PBEsol+D3(BJ) predicts that Zn2GeSiAs4 [I-4] has a calculated smallest direct gap of 0.604 eV.

r²SCAN+rVV10 gives CaNi2Si [Pmmn] a density of states within about 0.2 eV of the Fermi level of 0.405 states/eV per atom.

r²SCAN predicts that tetragonal MgHgTe<sub>2</sub> [No. 122] has a lattice constant a of 6.502 Å, a lattice constant c of 13.10 Å, a density of 5.760 g/cm³ and a mean distance to the nearest neighbour of 2.809 Å.

PBEsol gives rhombohedral HfW<sub>2</sub>C<sub>2</sub> [No. 166] a formation energy of -0.44 eV/atom.

r²SCAN gives rhombohedral CaNbO<sub>3</sub> [No. 161] a lattice constant a of 5.602 Å, a lattice constant c of 13.69 Å, a density of 4.847 g/cm³ and a mean distance to the nearest neighbour of 2.092 Å.

HSE06 predicts that monoclinic Mg<sub>4</sub>ZrSnO<sub>8</sub> [No. 10] (remark: doubtful: it includes the strain energy of another functional's geometry) has an energy of mixing from Mg2ZrO4 and Mg2SnO4 in the Pbam structure of 0.647 meV/atom.

r²SCAN predicts that cubic Sr<sub>6</sub>SnSiNF [No. 216] has a calculated band gap of 0.22 eV.

HISS gives monoclinic ZrReS<sub>4</sub> [No. 8] a calculated band gap of 0.00 eV.

PBEsol+DMFT predicts that rhombohedral VGaF<sub>6</sub> [No. 148] has a largest lasting moment of a d shell in the paramagnet of 1.969 μB and a largest instantaneous moment of a d shell of 2.082 μB.

PBEsol gives monoclinic Mg<sub>2</sub>V<sub>2</sub>O<sub>7</sub> [No. 12] a bulk modulus of 111 GPa.

SG4 predicts that tetragonal BeCuAgGeS<sub>4</sub> [No. 82] has a formation energy of -0.40 eV/atom.

PET-OMat-S (machine-learned potential) predicts that hexagonal Ir<sub>2</sub>Si [No. 189] (remark: without LO-TO splitting) has a highest zone-center phonon of 443 cm-1.

r²SCAN predicts that trigonal Zn<sub>3</sub>LaAl<sub>8</sub> [No. 156] has a volume of 18.8 Å³/atom.

r²SCAN gives tetragonal Ta<sub>4</sub>Pd [No. 139] a lowest optical phonon at the zone centre (negative if imaginary) of 87.42 cm⁻¹.

r²SCAN predicts that NaLiZnSnSe4 [Pc] has a formation energy of -0.91 eV/atom.

MACE-MPA-0 (machine-learned potential) gives cubic Pb<sub>3</sub>SnO [No. 221] a longitudinal speed of sound in a polycrystal of 3.012 km/s, a transverse speed of sound in a polycrystal of 1.341 km/s and an elastic Debye temperature of 151.9 K.